Computed values

crystal & case & theory & remark & enthalpy change of the reaction at 298 K [eV] \\
\hline
reaction MoCl4(g) + 2 chd(g) → Mo(s) + 2 C6H6(g) + 4 HCl(g) & chd: 1,3-cyclohexadiene & ωB97M(2) with measured sublimation enthalpies & the same calculation in ωB97M-V missed its lab check & -0.86 \\
reaction Rh(C2H4)2Cp(g) + 18 HCOOH(g) → Rh(s) + 27 CO(g) + 31/2 H2(g) + 9 H2O(g) & - & CCSD(T) with measured sublimation enthalpies & - & 14.01 \\
reaction Ru(acac)3(g) + 9 H2O(g) → Ru(s) + 15 CO(g) + 39/2 H2(g) & acac: acetylacetonate & ωB97M-V with measured sublimation enthalpies & this method missed its lab check & 16.96 \\
reaction IrF6(g) + (CH3)2NNH2(g) → Ir(s) + 2 HCN(g) + 6 HF(g) & - & ωB97M-V with measured sublimation enthalpies & this method missed its lab check & -5.27 \\